First-principles data

With WC, we obtain for SnSi2O6 [C2] a ΔE_f of -2.19 eV atom⁻¹.

With PET-OMat-S (machine-learned potential), we obtain for BaSb2 [P21/m] (+3% (001) biaxial strain) a strain energy per atom of 7.997 meV per atom and an average in-plane stress (tensile positive) of 1.185 GPa.

With PET-OMAD-S+D3(BJ) (machine-learned potential), we obtain for In3GaSe3S [P3m1] a bulk modulus B of 36 GPa.

With r2SCAN, we obtain for beta-cobalt (collinear AFM, moments changing sign from one (111) plane to the next) a net spin moment of 0.00 Bohr magnetons per atom. As measured, Co (fcc, Fm-3m) has a saturation moment per atom of 1.75 μB.

With r2SCAN, we obtain for HfTe [P-6m2] a lowest ω_opt(Γ) (< 0 if imaginary) of 176.1 cm^-1.

With LDA, we obtain for MgCdZn4S6 [R3m] a unit-cell edge length a of 3.827 Å, a cell parameter along the c axis of 56.84 Å, a volumetric mass density of 4.082 g cm⁻³ and an average nearest-neighbour interatomic distance of 2.320 Å.

Calculations on MgSiPAs [R3m] (+3% (0001) biaxial strain) with PBE+D3(BJ) yield an atomic volume of 23.1 A^3/atom.

With PET-MAD-S 1.6 (machine-learned potential), we obtain for Hf8C5 [R-3m] a ΔE_f of -0.89 eV atom⁻¹.